Computed values

Rb$_{2}$Cr$_{3}$S$_{4}$ [Cm], transition: Néel | r²SCAN fit to orders | paramagnetic Curie temperature θ$_{p}$ by total-energy mapping of magnetic orders -1210 K
Sr$_{2}$La$_{2}$Ni$_{2}$O$_{7}$ [C2/m], transition: Néel | r²SCAN+U fit to orders | paramagnetic Curie temperature θ$_{p}$ by total-energy mapping of magnetic orders -392 K | width of the magnon spectrum from mapping the energies of magnetic orders onto a spin model 106 meV | spin-wave velocity (total-energy mapping) 52.2 km/s
CoFe$_{2}$O$_{2}$F$_{4}$ [P4$_{2}$/mnm], transition: Néel | r²SCAN+U fit to orders | paramagnetic Curie temperature θ$_{p}$ by total-energy mapping of magnetic orders -356 K | width of the magnon spectrum from mapping the energies of magnetic orders onto a spin model 59 meV | spin-wave velocity (total-energy mapping) 11.7 km/s
brucite-type nickelous hydroxide, transition: Néel | r²SCAN+rVV10 fit to orders | paramagnetic Curie temperature θ$_{p}$ by total-energy mapping of magnetic orders 16 K | width of the magnon spectrum from mapping the energies of magnetic orders onto a spin model 15 meV | spin-wave velocity (total-energy mapping) 1.5 km/s [experimental value: Curie-Weiss temperature = 36 K (Curie-Weiss fit 90-300 K)]
CoMnF$_{6}$ [C2], transition: Néel | PBE+U fit to orders | paramagnetic Curie temperature θ$_{p}$ by total-energy mapping of magnetic orders -278 K
Ag$_{3}$FeCl$_{6}$ [R3], transition: Néel | r²SCAN+U+rVV10 fit to orders | paramagnetic Curie temperature θ$_{p}$ by total-energy mapping of magnetic orders -92 K
MnFeCrS$_{4}$ [Imma], transition: Curie | r²SCAN fit to orders | paramagnetic Curie temperature θ$_{p}$ by total-energy mapping of magnetic orders -1246 K
LiBa$_{3}$CoVO$_{8}$ [P3m1], transition: Néel | r²SCAN fit to orders | paramagnetic Curie temperature θ$_{p}$ by total-energy mapping of magnetic orders -110 K
wurtzite manganous oxide, transition: Néel | r²SCAN+U fit to orders | paramagnetic Curie temperature θ$_{p}$ by total-energy mapping of magnetic orders -884 K [experimental value: MnO (fcc, Fm-3m): Curie-Weiss temperature = -610 K]
Mn2O3 [C2/c], transition: Néel | r²SCAN+U fit to orders | paramagnetic Curie temperature θ$_{p}$ by total-energy mapping of magnetic orders -8 K [experimental value: Mn2O3 (phase not stated): Curie-Weiss temperature = -188 K]
NaFeS2 [I-42d], transition: Néel | r²SCAN fit to orders | paramagnetic Curie temperature θ$_{p}$ by total-energy mapping of magnetic orders -2487 K | width of the magnon spectrum from mapping the energies of magnetic orders onto a spin model 194 meV | spin-wave velocity (total-energy mapping) 70.0 km/s
Mn$_{4}$B$_{6}$O$_{13}$ [I-43m], transition: Néel | r²SCAN+U fit to orders | paramagnetic Curie temperature θ$_{p}$ by total-energy mapping of magnetic orders -271 K